Simulation summary

## rhombohedral ScTi₂Mn₉ in R-3m
r2SCAN results
slope of ln(magnetic moment) vs. ln(volume): 1.35
incompressibility K: 69.3 GPa

## mu-Nb6Fe7 in R-3m
r2SCAN results
slope of ln(magnetic moment) vs. ln(volume): 1.30
incompressibility K: 174 GPa

## tetragonal Ag₃CrS₄ in I-42m
r2SCAN results
slope of ln(magnetic moment) vs. ln(volume): 1.22
incompressibility K: 63.1 GPa

## HfFe5B2 in Immm
r2SCAN results
slope of ln(magnetic moment) vs. ln(volume): 0.84
incompressibility K: 206 GPa

## Y4Fe3Ga16 in P4/mmm
r2SCAN results
slope of ln(magnetic moment) vs. ln(volume): 1.45
incompressibility K: 84.9 GPa

## ThCr2Si2-type LaCo₂P₂
r2SCAN results
slope of ln(magnetic moment) vs. ln(volume): 0.85
incompressibility K: 120 GPa

## monoclinic CrVTe₄ in C2/m
r2SCAN+rVV10 results
slope of ln(magnetic moment) vs. ln(volume): 0.48
incompressibility K: 37.5 GPa

## monoclinic TiVS₃ in P2₁/m
r2SCAN results
slope of ln(magnetic moment) vs. ln(volume): 1.11
incompressibility K: 67.7 GPa